DFT results

antipolar o-HfO2 (Pbca) with 3.12% Mg cation substitution compensated by 1.56% vacancies on the O sublattice (film constrained in plane to the (001) net of the polar phase, biaxially strained by +3%, own lowest-energy orientation, alloy modeled by one Hf31MgO63 SQS) was studied in r2SCAN+rVV10, where its effective coordination number of Mg equals 5.7, its average length of bonds to Mg equals 2.161 angstrom, its effective coordination number of Hf equals 6.7, its average length of bonds to Hf equals 2.148 angstrom, its effective coordination number of O equals 3.4 and its average length of bonds to O equals 2.147 angstrom.